Computed values

amorphous (Ga$_2$O$_3$)$_{0.835}$(ZnO)$_{0.165}$ was studied in r2SCAN+rVV10 (remark: a learned potential made the glass), where its ρ equals 5.347 g/cm^3, its Young's modulus (Y) equals 119 GPa, its mean cation coordination number equals 4.69, its avg. bond length equals 1.907 Å and its formation energy per atom equals -1.97 eV/atom.
Within DFT (r2SCAN), amorphous Sn73Ga21Zr6 oxide (remark: a learned potential made the glass) is found to have a static dielectric constant ε$_0$ of 15.7.